DFT results

1. CaO3 (Aea2): r2SCAN calculated band gap 2.96 eV
2. Cs₄ZrTe₄ (cesium zirconium telluride) (P1̄): HSE06 calculated band gap 2.91 eV
3. CdIn₄Sb₄Se (R3m): r²SCAN+rVV10 (remark: without spin-orbit coupling) calculated band gap 0.00 eV
4. zinc silicate-IV: HSE06 calculated band gap 4.65 eV [observed: Zn2SiO4 (willemite, R-3): band gap 5.4 eV]